Calculated properties

At the DFT (LDA) level, Sb2Se2Te [R3m] shows a frequency of the lowest Γ-point optical mode (negative values denote imaginary frequencies) of 53.43 cm⁻¹. At the DFT (r2SCAN) level, Rh2CuSi [Immm] shows a cell volume per atom of 12.4 Å³/atom. At the DFT (r2SCAN) level, AgCu [Pm-3m] (cell parameters taken from PdCu) shows a DOS within ~0.2 eV of EF of 0.278 states/eV per atom. According to DFT (PBEsol), MnW3V8 [P-4m2] has a bulk modulus K of 223 GPa. At the r²SCAN-L level, WMoO4 [Cmmm] (-2.25% uniaxial strain along [001]) (remark: doubtful) shows a strain energy per atom of 7.566 meV atom⁻¹. At the rev-vdW-DF2 level, TiO2-II (uniaxially strained by -1.2% along [010]) shows a calculated direct band gap of 2.639 eV. In experiments on unstrained TiO2 (anatase, I41/amd), the smallest direct gap is 3.5 eV. At the r²SCAN+SOC level, Ti3Cu2 [I4/mmm] shows a cell volume per atom of 14.7 Å³/atom. At the r²SCAN+D4 level, Cd2Zn2S3Te [R3m] ((0001) biaxial strain, ε = -2%) shows a cell volume per atom of 23.5 Å³/atom. At the DFT (PBEsol) level, MgZrN2 [I4_1/amd] ((001) biaxial strain, ε = -3%) shows a strain energy per atom of 31.42 meV atom⁻¹ and a mean biaxial stress (tension positive) of -15.55 GPa. According to SevenNet-0 (machine-learned potential), K4SiGeP4 [I222] has a G_VRH of 11.40 GPa, a Young's modulus (Voigt–Reuss–Hill average) of 29.57 GPa, a Poisson's ratio νH in the Hill approximation of 0.297, an isotropic aggregate VP of 4.176 km s⁻¹, a polycrystalline transverse sound velocity of 2.245 km s⁻¹ and a Debye temperature from elastic wave velocities of 245.8 K. According to DFT (r2SCAN), Al3Ni2 [Immm] (-2% biaxial strain in the (100) plane) has an a of 2.857 Å, a length of lattice vector b of 3.560 Å, a lattice parameter c of 12.53 Å, a theoretical density of 5.169 g/cm3, a mean nearest-neighbour distance of 2.379 Å and a minimum distance from Al to its nearest neighbors of 2.376 Å. Experiment gives unstrained Al3Ni2 (P-3m1) a density of 4.9 g/cm³. At the SevenNet-l3i5 (machine-learned potential) level, Pb2CuZnO4 [P4/mmm] shows a cell volume per atom of 16.2 Å³/atom. At the DFT (PBEsol) level, Cs2TiSe3 [Cmcm] (remark: without LO-TO splitting) shows a top zone-centre optical mode of 352 cm⁻¹. At the hybrid DFT (HSE06) level, Na3LuBrCl5 [P1] shows a polycrystalline transverse sound velocity of 1.796 km s⁻¹ and a Debye temperature from elastic wave velocities of 198.0 K. At the DFT (r2SCAN) level, RbKAuP [Ama2] (remark: without LO-TO splitting) shows a top zone-centre optical mode of 311 cm⁻¹. At the SevenNet-l3i5 (machine-learned potential) level, AgNi2AlO4 [I-42m] (-1.2% biaxial strain in the (110) plane) shows a cell volume per atom of 12.5 Å³/atom.